First-principles data

At the r2SCAN+rVV10 level, BaSr2Ge3O9 in P4/mmm (on the lattice of BaSr2Sn3O9) shows an electronic density of states near the Fermi level (within about 0.4 eV) of 0.300 states/eV per atom.
At the DFT-PBE level, CoNi3B2 in C2 (-1.2% biaxial strain in the (100) plane) shows an electronic density of states near the Fermi level (within about 0.4 eV) of 0.818 states/eV per atom, a spin polarization ratio near the Fermi energy of -5.03 %, a maximum spin magnetic moment on a single atom of 0.159 μ_B, an E_strained − E_unstrained of 3.140 meV/atom and a mean biaxial stress (tension positive) of -4.944 GPa.